Computed values

[r²SCAN] Mn3 Re2 Si1 [P6_3/mmc]: density = 12.60 g/cm^3, crystal binding energy relative to isolated atoms = 5.06 eV/atom, total DOS at the Fermi energy = 0.50 per eV per atom
[r²SCAN] WIrPt [Imm2]: density = 21.15 g/cm^3, energy relative to the most stable decomposition products = 62 meV/atom, crystal binding energy relative to isolated atoms = 7.22 eV/atom, total DOS at the Fermi energy = 0.52 per eV per atom
[r2SCAN+U] O4 W1 Zr1 [C2/m]: density = 7.62 g/cm^3
[vdW-DF-cx] Te3 Zr2 [P6_3/mmc]: density = 7.09 g/cm^3, energy relative to the most stable decomposition products = 61 meV/atom, total DOS at the Fermi energy = 0.92 per eV per atom
[r²SCAN] scandium monocarbide (ScC) [Pmmn]: density = 3.79 g/cm^3, energy relative to the most stable decomposition products = 23 meV/atom, crystal binding energy relative to isolated atoms = 6.40 eV/atom, total DOS at the Fermi energy = 0.31 per eV per atom; vs observed: ScC (Fm-3m): density 3.59 g/cm³
[r2SCAN+rVV10] C19H52Br [Pmm2]: density = 0.87 g/cm^3, energy relative to the most stable decomposition products = 50 meV/atom, crystal binding energy relative to isolated atoms = 3.92 eV/atom, total DOS at the Fermi energy = 0.03 per eV per atom
[r²SCAN] Al4 Rh1 Ru1 [P4/mmm]: density = 6.24 g/cm^3, energy relative to the most stable decomposition products = 39 meV/atom, crystal binding energy relative to isolated atoms = 5.14 eV/atom, total DOS at the Fermi energy = 0.30 per eV per atom
[r²SCAN] Sc3GeS2 [Immm]: density = 3.99 g/cm^3, energy relative to the most stable decomposition products = -11 meV/atom, crystal binding energy relative to isolated atoms = 5.41 eV/atom, total DOS at the Fermi energy = 0.29 per eV per atom
[r²SCAN] N5 Sc4 Ta1 [Immm]: density = 6.47 g/cm^3, energy relative to the most stable decomposition products = 37 meV/atom, crystal binding energy relative to isolated atoms = 6.83 eV/atom, total DOS at the Fermi energy = 0.17 per eV per atom
[r²SCAN] Ge1 Hg1 S4 Zn1 [I-4]: density = 4.92 g/cm^3, energy relative to the most stable decomposition products = 29 meV/atom, crystal binding energy relative to isolated atoms = 3.01 eV/atom
[r²SCAN] Ge2 Ta3 [P4/mbm]: density = 13.87 g/cm^3, energy relative to the most stable decomposition products = 77 meV/atom, crystal binding energy relative to isolated atoms = 6.65 eV/atom, total DOS at the Fermi energy = 0.53 per eV per atom
[r²SCAN] Co3PtSi4 [R3]: density = 8.76 g/cm^3, energy relative to the most stable decomposition products = 140 meV/atom, crystal binding energy relative to isolated atoms = 5.21 eV/atom, total DOS at the Fermi energy = 0.46 per eV per atom
[r²SCAN] ZrNbN [P4/nmm]: density = 7.58 g/cm^3, energy relative to the most stable decomposition products = 41 meV/atom, crystal binding energy relative to isolated atoms = 6.88 eV/atom, total DOS at the Fermi energy = 0.46 per eV per atom
[r²SCAN] Li2SrPbV2O8 [P-4]: density = 4.63 g/cm^3, energy relative to the most stable decomposition products = 38 meV/atom, crystal binding energy relative to isolated atoms = 5.39 eV/atom
[r²SCAN] Cu2 O6 Y3 [I4/mmm]: density = 6.07 g/cm^3, energy relative to the most stable decomposition products = 105 meV/atom, crystal binding energy relative to isolated atoms = 6.13 eV/atom, total DOS at the Fermi energy = 0.09 per eV per atom
[r²SCAN] B2 Ta5 W4 [Pmmn]: density = 17.06 g/cm^3, energy relative to the most stable decomposition products = 19 meV/atom, crystal binding energy relative to isolated atoms = 8.02 eV/atom, total DOS at the Fermi energy = 0.42 per eV per atom
[r²SCAN] SrPtAs2 [P21/c]: density = 7.17 g/cm^3, energy relative to the most stable decomposition products = 58 meV/atom, crystal binding energy relative to isolated atoms = 4.23 eV/atom
[r2SCAN+rVV10] hafnium molybdate (HfMo2O8) [R-3]: density = 4.27 g/cm^3, energy relative to the most stable decomposition products = 68 meV/atom, crystal binding energy relative to isolated atoms = 6.28 eV/atom
[r²SCAN] Fe1 Ni2 O4 [Imma]: density = 5.63 g/cm^3, energy relative to the most stable decomposition products = 81 meV/atom, crystal binding energy relative to isolated atoms = 4.90 eV/atom, total DOS at the Fermi energy = 0.11 per eV per atom
[r²SCAN] SmPd5Au4 [Cmmm]: density = 14.27 g/cm^3, energy relative to the most stable decomposition products = 45 meV/atom, total DOS at the Fermi energy = 0.28 per eV per atom
[r2SCAN+U] Ca1 Cu3 O12 V4 [R-3]: density = 5.37 g/cm^3, energy relative to the most stable decomposition products = 17 meV/atom, total DOS at the Fermi energy = 0.06 per eV per atom
[r²SCAN] zirconium nitride (ZrN) [R-3m]: density = 7.24 g/cm^3, energy relative to the most stable decomposition products = 33 meV/atom, crystal binding energy relative to isolated atoms = 7.15 eV/atom, total DOS at the Fermi energy = 0.34 per eV per atom; vs observed: ZrN (NaCl type, Fm-3m): cohesive energy 7.25 eV per atom; ZrN (phase not stated): density 7.09 g/cm³ (cubic)
[r2SCAN+rVV10] ordered Sn0.5Ge0.5Te [P2_1/m]: density = 6.11 g/cm^3, energy relative to the most stable decomposition products = 48 meV/atom, crystal binding energy relative to isolated atoms = 3.26 eV/atom
[HSE] cubic nickel diphosphide: density = 5.07 g/cm^3, energy relative to the most stable decomposition products = 58 meV/atom; vs observed: density 4.7 g/cm³ (pyrite)